Calculated properties

MgAc2S4 in No. 70 was studied in r2SCAN, where its net moment equals 0.00 μB/atom.

cubic perovskite ScLaO3 was studied in r2SCAN, where its net moment equals 0.00 μB/atom.

La2Br2Cl in C2/m was studied in r2SCAN+rVV10, where its net moment equals 0.00 μB/atom.

Within PBE, Mn3F8 in P-1 is found to have a net moment of 0.45 μB/atom.

CuAuI2 in P-42m was studied in r2SCAN+rVV10, where its net moment equals 0.00 μB/atom.

InCo6La12 in No. 204 was studied in r2SCAN (remark: the magnetic order is undecided), where its net moment equals 0.04 μB/atom.

Within r2SCAN+U, MnPb2SiO6 in No. 11 (remark: the magnetic order is undecided) is found to have a net moment of 0.30 μB/atom.

Ir2V2Ti3Si in No. 115 was studied in PBE, where its net moment equals 0.48 μB/atom.

Within r2SCAN, Co2Cs3H9 in No. 160 is found to have a net moment of 0.00 μB/atom.

Within r2SCAN+U, KMn4NCl6 in Pma2 is found to have a net moment of 0.00 μB/atom.

Within r2SCAN+U, NaMnC2O6 in No. 2 is found to have a net moment of 0.00 μB/atom.

Within r2SCANh, Y2O2Se in No. 139 is found to have a net moment of 0.00 μB/atom.

Within r2SCAN, NiMo4B3 in No. 140 is found to have a net moment of 0.00 μB/atom.

Within r2SCAN, Ba2TaO6B in No. 63 is found to have a net moment of 0.00 μB/atom.

Within r2SCAN, Co16Fe6Y7 in No. 225 is found to have a net moment of 1.23 μB/atom.

Within r2SCAN, Nb4O5 in No. 65 is found to have a net moment of 0.00 μB/atom.

Within r2SCAN, Ag2ZnHfTe4 in P-42m is found to have a net moment of 0.00 μB/atom.

Within r2SCAN+rVV10, MoTaTi2 in No. 216 is found to have a net moment of 0.55 μB/atom.

Within r2SCAN, SnAlAgS4 in No. 74 is found to have a net moment of 0.00 μB/atom.

Within r2SCAN+D4, ordered CN2Te0.5S0.5 in No. 8 is found to have a net moment of 0.00 μB/atom.

Within r2SCAN+rVV10, PBr4Cl in P-43m is found to have a net moment of 0.00 μB/atom.

Within PBE, TiK2O3 in No. 36 is found to have a net moment of 0.00 μB/atom.

Within r2SCAN+rVV10, GeO in No. 160 is found to have a net moment of 0.00 μB/atom.

Ge2SiO6 in No. 43 was studied in PBE, where its net moment equals 0.00 μB/atom.